First-principles data

crystal  symmetry  system  theory  remark  VBM depth below vacuum [eV]
Mg$_{2}$Cd$_{3}$STe$_{4}$  No. 44  (100) slab, 9.0 Å thick film  PBEsol+D3(BJ)  -  5.6
Cd3ZnS3Se  Cm  (010) surface, 6.1 Å film  HLE16  -  7.4
HfSn$_{2}$S$_{6}$  -  nanosheet  DFT-r2SCAN  -  7.2
BeHg4Te5  Cm  (010) surface, 4.5 Å film  DFT-r2SCAN  -  5.3
Rb$_{2}$H$_{2}$Te  No. 15  (010) slab, 5.9 Å thick film  DFT-r2SCAN  -  3.4
BeZn$_{3}$S$_{2}$Se$_{2}$  No. 160  (11$\bar{2}$0) slab, 9.5 Å thick film  DFT-PBEsol  -  5.9
Sc$_{2}$Te$_{3}$  No. 12  (010) slab, 18.2 Å thick film  DFT (LDA)  -  4.9
AsSe$_{2}$  No. 12  nanosheet, 3-layer-thick film  mTASK  -  4.8
Sr2MgSb2  Cmc21  (100) surface, 9.5 Å film  DFT-PBEsol  -  3.7
Ba$_{2}$Bi$_{2}$S$_{5}$  No. 12  (110) slab, 9.7 Å thick film  DFT-r2SCAN  -  4.0
chalcopyrite MgSnSb$_{2}$  -  (110) slab, 9.2 Å thick film  DFT-r2SCAN  -  5.0
In$_{4}$GaN$_{5}$  No. 44  (100) slab, 5.2 Å thick film  DFT-r2SCAN  -  5.2
MgCdTe$_{2}$  No. 26  (110) slab, 11.9 Å thick film  BLYP+D3(BJ)  -  5.3
ReTe2  -  neutral Te vacancy (site 3 of 4) in a sheet, 36-atom cell  DFT (LDA)  -  4.7
HgZnSSe  No. 17  (110) slab, 4.1 Å thick film  WC  -  5.8
K$_{2}$Li$_{2}$HfSe$_{4}$  No. 12  (010) slab, 6.0 Å thick film  DFT-r2SCAN  -  3.3
NaHgSe  No. 12  (010) slab, 10.7 Å thick film  HSE12  -  5.4
Rb$_{2}$PdO$_{2}$  No. 36  (010) slab, 5.6 Å thick film  DFT-r2SCAN  -  1.2
W$_{4}$SnS$_{10}$  No. 8  nanosheet, 2-layer-thick film  HISS  doubtful  5.9
KLiPdCl$_{6}$  No. 149  (11$\bar{2}$0) slab, 9.4 Å thick film  rSCAN  -  7.5
Rb$_{2}$AgTaS$_{4}$  No. 70  (010) slab, 13.5 Å thick film  DFT-r2SCAN  -  5.0
InAlSb2  R3m  (11-20) surface, 11.2 Å film  HSE06@PBE  -  5.0
PbFCl-type BaFI  -  (100) slab, 13.8 Å thick film  DFT (LDA)  -  5.4
RbSr$_{2}$BiO$_{5}$  No. 71  (100) slab, 6.3 Å thick film  HISS+SOC  -  5.7